Calculated properties

Hf3ZrS8 (P1, triclinic) by DFT (PBE) (remark: doubtful: it includes the strain energy of another functional's geometry) -> energy of mixing from ZrS2 and HfS2 in the Pca21 structure 0.053 meV/atom